Computed values

ordered Al₀.₇₅Ga₀.₂₅As (P4̄3m)
functional: DFT-r2SCAN
mass per unit volume: 4.093 g/cm^3
average nearest-neighbor distance: 2.456 angstrom
a: 5.674 angstrom
average distance between As and its 4 nearest neighbours: 2.457 angstrom

MgAg₂GeO₄ (I4̄)
functional: vdW-DF-C09
remark: doubtful: the gap is so narrow that the bands may be inverted
electron effective mass: 0.22 m0

Cu₂CdSnS₃Se (Cm), Bi dopant on a Sn site, sublattice concentration 1/4
functional: HSE12s
remark: doubtful: a hybrid seldom loses a moment, so this one has probably kept a false state from its start
theoretical largest energy gap near the Fermi level: 0.894 eV
theoretical gap between the highest occupied and lowest unoccupied levels: 0.000 eV
M_tot per cell: 0.000 Bohr magnetons
largest single-site spin moment (m_max): 0.000 Bohr magnetons

NbCrMo (Imma)
functional: PET-OMat-S (machine-learned potential)
formation energy: 0.04 eV atom⁻¹